[LAK on r²SCAN geometries] amorphous Ga-Zn oxide (Ga:Zn = 1:2), Zn atom (bonded to 4 O; 3.79 Å from the defect) at interstitial H (charge -1; as a hydroxyl; nearest metals Zn at 2.4 Å, Zn at 2.4 Å, Zn at 2.4 Å, Zn at 2.7 Å and Ga at 2.9 Å) (remark: such values missed their lab check; a learned potential made the glass; it may ionize in a larger cell; metals trap two of the electrons, and in HSE06 such forms are almost never as stable as charge +1; includes a lasting rearrangement of the glass): ⁶⁷Zn NMR quadrupolar coupling parameter C_Q = -10.6 MHz
[HSE06 on r²SCAN geometries] indium zinc oxide (amorphous, 1 In per 5 Zn), Zn atom (bonded to 4 O; 3.85 Å from the defect) at an O vacancy holding one H (charge +1; as H on metal; the missing O was bonded to 2 In and 2 Zn; nearest metals Zn at 2.0 Å, Zn at 2.0 Å, In at 2.2 Å, In at 2.9 Å and Zn at 3.2 Å) (remark: such values missed their lab check; a learned potential made the glass): ⁶⁷Zn NMR quadrupolar coupling parameter C_Q = 16.0 MHz
[HSE06 on r²SCAN geometries] indium zinc oxide (amorphous, 1 In per 2 Zn), Zn atom (bonded to 4 O; 3.18 Å from the defect) at an O vacancy holding one H (charge -1; as H on metal; the missing O was bonded to 4 Zn; nearest metals Zn at 1.7 Å, Zn at 1.7 Å, Zn at 1.9 Å, Zn at 2.3 Å and Zn at 3.2 Å) (remark: such values missed their lab check; a learned potential made the glass; it may ionize in a larger cell; metals trap two of the electrons, and in HSE06 such forms are almost never as stable as charge +1): ⁶⁷Zn NMR quadrupolar coupling parameter C_Q = -22.2 MHz
[DFT (r2SCAN)] gallium zinc oxide (amorphous, 2 Ga per 1 Zn), Zn atom (with a share of the trapped electrons; neighbours O at 1.99, 2.02 and 2.26 Å; nearest metal Ga at 2.41 Å; 2.09 Å from the defect) at an O vacancy (charge 0; the missing O was bonded to 2 Ga and 2 Zn; nearest metals Zn at 2.1 Å, Ga at 2.2 Å, Ga at 2.2 Å, Zn at 2.3 Å and Ga at 3.5 Å) (remark: such values missed their lab check; a learned potential made the glass): ⁶⁷Zn NMR quadrupolar coupling parameter C_Q = 22.5 MHz, electric-field-gradient (EFG) asymmetry η = 0.30
[LAK on r²SCAN geometries] indium zinc oxide (amorphous, 1 In per 1 Zn), Zn atom (bonded to 4 O; 2.25 Å from the defect) at an O vacancy holding two H (charge +2; as one H on metal and a hydroxyl; the missing O was bonded to 2 In and 2 Zn; nearest metals Zn at 1.9 Å, In at 2.1 Å, Zn at 2.6 Å, In at 3.0 Å and In at 3.6 Å) (remark: such values missed their lab check; a learned potential made the glass): ⁶⁷Zn NMR quadrupolar coupling parameter C_Q = 15.6 MHz
[HSE06 on r²SCAN geometries] amorphous InGaZnO4 (cooled at 3 K/ps), Zn atom (bonded to 4 O; 3.89 Å from the defect) at interstitial H (charge +1; as a hydroxyl; nearest metals Ga at 2.5 Å, In at 2.7 Å, Ga at 2.9 Å, In at 3.1 Å and Zn at 3.1 Å) (remark: such values missed their lab check; a learned potential made the glass): ⁶⁷Zn NMR quadrupolar coupling parameter C_Q = 13.7 MHz
[DFT (r2SCAN)] gallium zinc oxide (amorphous, 1 Ga per 5 Zn), Zn atom (bonded to 4 O; to 5 O without the defect; 2.64 Å from the defect) at interstitial H (charge -1; as H on metal; nearest metals Zn at 1.8 Å, Zn at 1.8 Å, Zn at 2.6 Å, Zn at 2.8 Å and Zn at 2.8 Å) (remark: such values missed their lab check; a learned potential made the glass; usually not the lowest form at this charge; the sign means little, as η is near 1): ⁶⁷Zn NMR quadrupolar coupling parameter C_Q = 28.2 MHz, electric-field-gradient (EFG) asymmetry η = 0.96
[LAK on r²SCAN geometries] amorphous indium gallium zinc oxide with an atomic ratio of In:Ga:Zn = 1:2:1, Zn atom (neighbours O at 1.90, 1.93 and 1.94 Å; H at 1.62 Å; nearest metal Zn at 3.05 Å; 1.62 Å from the defect) at an O vacancy holding two H (charge 0; as two H on metals; the missing O was bonded to 2 In, 1 Ga and 1 Zn; nearest metals Zn at 2.1 Å, In at 2.2 Å, Ga at 2.3 Å, In at 2.4 Å and In at 3.3 Å) (remark: such values missed their lab check; a learned potential made the glass): ⁶⁷Zn NMR quadrupolar coupling parameter C_Q = 13.6 MHz, electric-field-gradient (EFG) asymmetry η = 0.47